Calculated properties

Task: estimate the PBE0+D3(BJ) result for triclinic Na₇Al₃O₈ (space group No. 2).
Answer: calculated largest eigenvalue gap in the neighborhood of the Fermi level 5.252 eV and calculated energy separation between the highest filled and lowest empty states 5.252 eV

Q: What does rev-vdW-DF2 give for carbon incorporated on the nitrogen sublattice (site 2 of 2) in hexagonal BN (space group No. 187) (dopant: C, 4.17%)?
A: The cell spin magnetic moment is 0.999 μ_B and the highest spin moment of any atom is 0.279 μ_B.

Task: estimate the DFT (PBEsol) result for orthorhombic Na₃LiAgCl₃Br₂ (space group No. 44).
Answer: formation enthalpy -1.48 eV per atom

Q: What does r2SCAN meta-GGA give for scandium incorporated on the titanium sublattice in orthorhombic TiSi (space group No. 65) (1 out of 16)?
A: The unit cell dimension a is 3.679 Å, the lattice constant c is 3.817 Å, the mean dopant–neighbour distance over the 12 closest atoms is 2.809 Å and the relative change in mean atomic volume is 1.147 %.

Task: estimate the HSE06@PBE result for a film, in (100) orientation, of In₂AlN₃ (thickness t ≈ 10 Å (ordered-cell indices), Sb substitution at the outermost In sites).
Answer: calculated min. direct gap 2.657 eV

Task: estimate the DFT (PBEsol) result for the (101̄0) facet of hexagonal PtPb (d_slab = 11.2 Å).
Answer: γ_surf 0.77 J/m2

Task: estimate the DFT (PBE) result for tungsten incorporated on the molybdenum sublattice in orthorhombic MoN (space group No. 38) ((101̄0)-oriented, in-plane biaxial strain of -3%, 1 of 16 sites doped).
Answer: density of states N(E) averaged over approximately EF ± 0.4 eV 0.514 states/eV per atom

Task: estimate the HSE06@PBE result for the (1 0 0) facet of stishovite (SiO₂) (d_slab = 10.6 Å).
Answer: ionization potential 9.98 eV
When SiO2 (amorphous) is measured, the ionisation energy is 9.4 eV.

Q: What does DFT (PBE) give for the (0 0 1) facet of fcc Pd (d_slab = 11.7 Å)?
A: The density of states N(E) averaged over approximately EF ± 0.2 eV is 2.177 states/eV per atom.

Task: estimate the DFT-LDA result for MoRuCoPtSi8 (space group P2/m).
Answer: calculated band gap 0.00 eV

Q: What does PET-OMAD-S (machine-learned potential) give for a neutral C interstitial in PdZn (space group R-3m) (32-atom cell, Pd-rich)?
A: The formation energy E_f is 3.05 eV.

Q: What does DFT (PBEsol) give for a neutral Ge vacancy (site 4 of 5) in Ge5Si7 (space group P1) (24-atom cell)?
A: The mean radial shift ⟨Δr⟩ of the defect's first neighbours (negative if inward) is -0.171 Å and the largest displacement magnitude among host-lattice atoms is 0.397 Å.

Q: What does DFT (PBE) give for the (101̄0) facet of wurtzite AlN (d_slab = 5.4 Å) (remark: doubtful: it includes the strain energy of another functional's geometry)?
A: The γ_surf is 2.11 J/m2.

Task: estimate the DFT (PBEsol) result for tetragonal In₂Ga₃PAs₄ (space group No. 119).
Answer: calculated band gap 0.15 eV

Task: estimate the DFT (PBEsol) result for the (0 1 0) facet of orthorhombic Na₂Te (space group No. 62) (d_slab = 9.6 Å).
Answer: CBM depth below vacuum 2.60 eV

Q: What does vdW-DF-cx give for the (1 0 0) facet of monoclinic MnCoGe₂ (space group No. 12) (d_slab = 5.5 Å)?
A: The density of states N(E) averaged over approximately EF ± 0.2 eV is 0.622 states/eV per atom, the spin polarisation of the electronic states near the Fermi level is -26.29 % and the highest spin moment of any atom is 3.240 μ_B.

Q: What does PBE+D3 give for a sheet of Bi2Te3 (space group R-3m) (2 layers)?
A: The CBM depth below vacuum is 4.60 eV.
In the lab, Bi2Te3 (R-3m) shows an electron affinity of 5.2 eV.

Task: estimate the PET-MAD-S 1.6 (machine-learned potential) result for monoclinic GaAlS₃ (space group No. 12) (remark: without LO-TO splitting).
Answer: highest Γ-point phonon frequency 415 cm^-1

Q: What does r2SCAN+rVV10 give for the (010) surface of MgCdZn2O4 (space group Amm2) (3.9 Å film)?
A: The work function φ is 5.81 eV.

Q: What does WC give for the (1 0 0) facet of tetragonal TaNiAl₂ (space group No. 119) (d_slab = 3.7 Å)?
A: The work function φ is 4.06 eV.

Q: What does DFT (PBE) give for the (1 1 0) facet of cubic TaNbTc₂ (space group No. 225) (d_slab = 6.8 Å) (remark: doubtful)?
A: The density of states N(E) averaged over approximately EF ± 0.2 eV is 0.878 states/eV per atom.

Task: estimate the DFT (PBE) result for a neutral tin-site vacancy (next to 1 Ge and 3 Sn) in cubic GeSn₇ (space group No. 215) (in the tin-rich limit, using a cell of 32 atoms) (remark: doubtful).
Answer: formation energy E_f 1.89 eV

Task: estimate the DFT (PBEsol) result for the (0 0 1) facet of cubic NiH (space group No. 225) (d_slab = 11.2 Å).
Answer: work function φ 4.94 eV

Q: What does optB88-vdW give for tungsten incorporated on the tantalum sublattice in orthorhombic TaNb₂N₃ (space group No. 38) (1 out of 5)?
A: The density of states N(E) averaged over approximately EF ± 0.4 eV is 0.095 states/eV per atom.

Q: What does r2SCAN meta-GGA give for the (0 0 1) facet of orthorhombic TiO₂ (space group No. 62) (d_slab = 4.5 Å)?
A: The average nearest-neighbor distance is 1.855 Å, the slab thickness between the outermost nuclei is 3.236 Å and the separation of the closest pair of atoms is 1.804 Å.

Q: What does DFT-LDA give for the (112̄0) facet of rhombohedral MgCdTe₂ (space group No. 160) (d_slab = 7.0 Å)?
A: The CBM depth below vacuum is 3.96 eV.

Q: What does HSE06@PBE give for the (100) surface of TlGaSe2 (space group I4/mcm) (11.7 Å film)?
A: The CBM depth below vacuum is 4.81 eV.

Task: estimate the MACE-MPA-0+D3(BJ) (machine-learned potential) result for tetragonal CaSn₃SeS₃ (space group No. 123).
Answer: formation enthalpy -0.95 eV per atom

Task: estimate the DFT (PBEsol) result for cubic VCoSi (space group No. 216).
Answer: me* 0.35 m₀

Q: What does DFT (PBE) give for the (1 0 0) facet of tetragonal Si₃C₂Ge (space group No. 119) (d_slab = 9.8 Å)?
A: The work function φ is 4.52 eV.

Task: estimate the MACE-MPA-0 (machine-learned potential) result for orthorhombic NbW₄ (space group No. 69).
Answer: G_VRH 127.0 GPa and Young's modulus (Voigt–Reuss–Hill average) 337.6 GPa

Q: What does DFT (PBEsol) give for the (11-20) surface of Zn2STe (space group R3m) (6.1 Å film)?
A: The γ_surf is 0.33 J/m2.